Computed values

| compound | space group | case | functional | remark | isotropic ²⁷Al hyperfine coupling a [MHz] | axial ²⁷Al hyperfine coupling b (A∥ = a + 2b) [MHz] |
|---|---|---|---|---|---|---|
| wurtzite aluminum nitride | - | Ca<sub>Al</sub> center, charge +1, spin 1, about Cs symmetry, nucleus: Al with 4 N at 1.86 to 1.91 Å, 1.91 Å from the atom with the most spin, mean of 2 alike | r²SCAN on HSE06 geometries | the isotropic part lacks core polarization | -11.6 | 0.33 |
| α-Al2O3 | R-3c | C on Al's site next to Zr on Al's site, charge +1, spin 1/2, about C3 symmetry, nucleus: Al with 6 O at 1.82 to 2.14 Å, 3.19 Å from the atom with the most spin, mean of 3 alike | HSE06 hybrid DFT | this charge is never the stable one; the isotropic part lacks core polarization | 11.8 | 1.35 |
| low quartz (silica) | - | Al<sub>Si</sub>-Na<sub>i</sub>, charge +1, spin 1/2, about C1 symmetry, nucleus: Al with 4 O at 1.68 to 1.81 Å, part of the defect, 1.81 Å from the atom with the most spin | r²SCAN on HSE06 geometries | HSE06, which gave the structure, may spread the hole too far; the isotropic part lacks core polarization | -25.8 | 0.39 |
| tetragonal strontium titanate | - | Al<sub>Ti</sub>-F<sub>O</sub>, charge +1, spin 1/2, on the O site with 4 Sr and 2 Ti at a mean 2.49 Å, about C1 symmetry, nucleus: Al with 5 O at 1.87 to 1.88 Å and 1 F at 2.00 Å, part of the defect, 1.87 Å from the atom with the most spin | HSE06 hybrid DFT | some of the distortion may be the host's own; the isotropic part lacks core polarization | -27.6 | -0.56 |
| h-BN | P63/mmc | Al on B's site next to C on B's site, at the measured lattice, charge 0, spin 1/2, about C1 symmetry, nucleus: Al with 4 N at 1.75 to 2.09 Å, part of the defect, 2.72 Å from the atom with the most spin | DD-PBE0 on HSE06 geometries | the isotropic part lacks core polarization | 23.7 | 2.59 |
| argutite (germanium dioxide) | - | Al<sub>Ge</sub>-Al<sub>Ge</sub>, charge -1, spin 1/2, about Cs symmetry, nucleus: Al with 6 O at 1.84 to 1.97 Å, part of the defect, 1.97 Å from the atom with the most spin | r²SCAN on HSE06 geometries | the isotropic part lacks core polarization | -13.8 | 0.54 |
| anatase (titanium dioxide) | - | Al<sub>Ti</sub>-H<sub>i</sub>, charge +1, spin 1/2, about Cs symmetry, nucleus: Al with 6 O at 1.84 to 1.98 Å, part of the defect, 1.92 Å from the atom with the most spin | DD-PBE0 on HSE06 geometries | a lower, rearranged state exists; the isotropic part lacks core polarization | -19.3 | 1.12 |